Crystal & Space group & Theory & Result \\
\hline
tetragonal CrRh$_6$Ir & P4/mmm & DFT (r2SCAN) & avg. Bader charge (Cr) 1.01 e; avg. Bader charge (Rh) -0.14 e; avg. Bader charge (Ir) -0.16 e \\
monoclinic MgMnAu$_2$O$_6$ & C2/c & r2SCAN+U & avg. Bader charge (Mg) 1.76 e; avg. Bader charge (Mn) 1.96 e; avg. Bader charge (Au) 1.22 e; avg. Bader charge (O) -1.03 e \\
tetragonal LiGa$_4$AlTe$_8$ & P$\bar{4}$2m & r2SCAN+rVV10 & avg. Bader charge (Li) 0.87 e; avg. Bader charge (Ga) 0.70 e; avg. Bader charge (Al) 1.96 e; avg. Bader charge (Te) -0.70 e \\
Cs3CeAc3Se8 & R-3m & r2SCAN+rVV10 & avg. Bader charge (Cs) 0.80 e; avg. Bader charge (Ce) 1.88 e; avg. Bader charge (Ac) 2.01 e; avg. Bader charge (Se) -1.29 e \\
Mg4PdPt & C2/m & DFT (r2SCAN) & avg. Bader charge (Mg) 1.47 e; avg. Bader charge (Pd) -2.73 e; avg. Bader charge (Pt) -3.17 e \\
orthorhombic Ba$_7$Se$_5$S & Cmcm & r2SCAN+rVV10 & avg. Bader charge (Ba) 1.30 e; avg. Bader charge (Se) -1.48 e; avg. Bader charge (S) -1.54 e \\
CeNdH2Br4 & P-6m2 & r2SCAN+rVV10 & avg. Bader charge (Ce) 1.88 e; avg. Bader charge (Nd) 1.95 e; avg. Bader charge (H) -0.60 e; avg. Bader charge (Br) -0.66 e \\
Pt3AgP & C2/m & DFT (r2SCAN) & avg. Bader charge (Pt) -0.26 e; avg. Bader charge (Ag) 0.28 e; avg. Bader charge (P) 0.48 e \\